Simulation summary

formula & space group & case & method & remark & total magnetic moment per atom [μB per atom] \\
\hline
MnCu6O4 & P42/nmc & - & PBE+U & - & 0.46 \\
GdS & Fm-3m & -1.5% biaxial strain in the (11-20) plane & GGA-PBEsol & - & 0.00 \\
CrAgS2 & P-3m1 & on the lattice of NaCrS2 & LDA+U & - & 0.75 \\
MnGa & P4/mmm & on the lattice of TiGa & optB88-vdW & - & 1.46 \\
VWNb2O8 & Cmm2 & - & GGA-PBE & not the ground state & 0.20 \\
NbFeBa2O6 & P4/mmm & - & GGA-PBEsol & - & 0.39 \\
Pt2VSe6 & C2/m & -4.5% biaxial strain in the (001) plane & PBE+rVV10L & - & 0.14 \\
LaFeGe & P-62m & - & r2SCAN meta-GGA & - & 0.99 \\